DFT results

Formula; Symmetry; Method; Calculated energy band gap [eV]
ordered Rb0.5K0.5BrF; Cmcm, orthorhombic; HSE06; 3.52